Computed values

RbC$_9$ (space group P6$_3$/mmc) / r2SCAN / volume: 13.5 Å³ per atom
Rb2PdAu2 (space group Cmce), (010) surface, slab: large / r2SCAN+rVV10 / adsorption energy of H by the try's functional: -0.06 eV